DFT results

| crystal | symmetry | case | method | surface energy per unit area [J/m2] |
|---|---|---|---|---|
| Co2AsI | P-6m2 | (11-20) surface, 10.8 Å film | DFT (PBEsol) | 0.6 |